In experiments on FePd (CuAu (L1_0) type, ordered, P4/mmm), the ordered moment is 2.9 μB (for Fe, extrapolated to 0 K, neutron diffraction and magnetization). With LDA, we obtain for iron palladium [R-3m, No. 166] a density of states within about 0.4 eV of the Fermi energy of 1.011 states/eV per atom, an electron spin polarization in an energy window around E_F of -63.90 % and a largest local magnetic moment (spin contribution) of 2.904 μ_B.

Calculations on Pt substituting for Co in CoNiSi4 [Pmmn] (1 in 4) with revPBE yield a density of states within about 0.4 eV of the Fermi energy of 0.184 states/eV per atom.

With PBEsol, we obtain for Ru3LuC [Cmmm, No. 65] (+2.4% biaxial strain in the (110) plane, indexed on the ordered cell) a density of states within about 0.4 eV of the Fermi energy of 0.893 states/eV per atom.

Calculations on Hf5Si3 [P63/mcm, No. 193] with LDA yield a density of states within about 0.4 eV of the Fermi energy of 0.501 states/eV per atom.

With LDA, we obtain for a magnesium-for-sodium substitution (MgNa) in AlNaSi [P4/nmm, No. 129] (25% Mg-doped) a density of states within about 0.4 eV of the Fermi energy of 0.227 states/eV per atom.

Calculations on Sb substituting for Se (next to 3 W) in TaWSe4 [P-6m2] (under +0.5% of biaxial strain in the (0001) plane, 1 in 16) with PBE (remark: doubtful) yield a density of states within about 0.4 eV of the Fermi energy of 0.454 states/eV per atom.

Calculations on CdPt5As [P4/mmm, No. 123] with PBEsol (remark: doubtful) yield a density of states within about 0.4 eV of the Fermi energy of 0.437 states/eV per atom.

With PBE, we obtain for a neutral Ru-on-Al antisite in NbRu2Al [Fm-3m] (32-atom cell) a density of states within about 0.4 eV of the Fermi energy of 0.353 states/eV per atom.

With GFN1-xTB (tight binding), we obtain for niobium diselenide [P63/mmc, No. 194] a density of states within about 0.4 eV of the Fermi energy of 1.067 states/eV per atom.

With vdW-DF, we obtain for a neutral molybdenum vacancy (Vac_Mo) (site 1 of 2) in Mo3VN4 [P-3m1, No. 164] (calculated in a cell of 32 atoms) a density of states within about 0.4 eV of the Fermi energy of 0.457 states/eV per atom.

Calculations on hcp aluminum [P63/mmc, No. 194] with r2SCAN yield a density of states within about 0.4 eV of the Fermi energy of 0.413 states/eV per atom.

Calculations on LaMg2 [I41/amd, No. 141] with PBE+U yield a density of states within about 0.4 eV of the Fermi energy of 1.029 states/eV per atom.

With SCAN, we obtain for Pt6GeGaSi [P-6] a density of states within about 0.4 eV of the Fermi energy of 0.364 states/eV per atom.

With r2SCAN, we obtain for VTiHfN3 [P3m1, No. 156] a density of states within about 0.4 eV of the Fermi energy of 0.506 states/eV per atom.

With SCAN, we obtain for GaRhLi2 [F-43m, No. 216] a density of states within about 0.4 eV of the Fermi energy of 0.310 states/eV per atom.

Calculations on TaWMoP3 [Pm] with PBEsol yield a density of states within about 0.4 eV of the Fermi energy of 0.401 states/eV per atom.